DFT results

Crystal, Space group, Method, Density [g cm⁻³], Cohesive energy Ec [eV/atom], Density of states at the Fermi energy [per eV per atom]
MnHg2In4Pb2, C2/m, r²SCAN, 9.64, 2.11, 0.41